With PBEsol, we obtain for As₄Ga₃In₂N in R3m ((0001) plane strained biaxially by +3%) (remark: without LO-TO splitting) a highest optical phonon frequency at Γ of 564 1/cm.

Calculations on CoCrGe in P6₃/mmc with PET-OMat-S (machine-learned potential) (remark: without LO-TO splitting) yield a highest optical phonon frequency at Γ of 289 1/cm.